{"compound": "diamond (carbon)", "system": "complex formed by substitutional Mg and substitutional O, charge 0, spin 1, about Cs symmetry, nucleus: C with 3 C at 1.49 to 1.50 Å and 1 Mg at 2.01 Å, 4.31 Å from the atom with the most spin", "method": "HSE06", "remark": "the ground state is unsure", "carbon-13 contact hyperfine coupling [MHz]": 55.8, "dipolar ¹³C hyperfine coupling constant T (A∥ = a_iso + 2T) [MHz]": 25.6, "net spin within the atom's Voronoi cell [electrons]": 0.438, "s-projected spin magnetization within the atom's PAW sphere [electrons]": 0.024, "p-projected spin magnetization within the atom's PAW sphere [electrons]": 0.277}
{"compound": "4H-silicon carbide", "system": "substitutional Ag impurity at the Si site, 4H polytype, charge 0, spin 3/2, on the hexagonal site of Si, about C3v symmetry, nucleus: C with 3 Si at 1.85 Å and 1 Ag at 2.15 Å, 2.15 Å from the atom with the most spin, mean of 4 alike", "method": "DD-PBE0 on HSE06 geometries", "carbon-13 contact hyperfine coupling [MHz]": 12.9, "dipolar ¹³C hyperfine coupling constant T (A∥ = a_iso + 2T) [MHz]": 12.4, "net spin within the atom's Voronoi cell [electrons]": 0.425}